DFT results

r2SCAN meta-GGA gives In₂SbAs (P6̄m2) (P = 2 GPa) an average DOS within approximately ±0.4 eV of the Fermi level of 0.400 states/eV per atom.
DFT (PBEsol) predicts that CoNi₄Ru₂Al₄ (P3m1) ([112̄0]–[11̄00] shear strain: +1.5%) has an average DOS within approximately ±0.4 eV of the Fermi level of 0.948 states/eV per atom, a near-EF spin polarization of -8.73 %, a largest on-site spin moment of 0.294 μ_B, a ΔE vs. the undeformed cell of 0.584 meV per atom and a shearing stress (τ) of 0.987 GPa.
r2SCAN meta-GGA predicts that Ga₁₃C₂ (R3̄m) has an average DOS within approximately ±0.4 eV of the Fermi level of 0.287 states/eV per atom.
HSE06 hybrid DFT predicts that La4Pd3Rh (Cm) (Cc order) has an average DOS within approximately ±0.4 eV of the Fermi level of 0.594 states/eV per atom.